compound  symmetry  system  functional  remark  result
TiCrAl<sub>6</sub>  #123  neutral Al vacancy (VAl) (next to 8 Al and 4 Ti), 32-atom cell, from the pure elements  HSE06  doubtful: it includes the strain energy of another functional's geometry  E<sub>f</sub> 2.17 eV
Ti<sub>3</sub>RhPt<sub>2</sub>  -  thin (110)-oriented layer, about 8 Å thick ({110} on the underlying tetragonal axes), with Au for the outermost Pt  optPBE-vdW  -  near-Fermi-level density of states (DOS, window half-width ≈ 0.2 eV) 1.322 states/eV per atom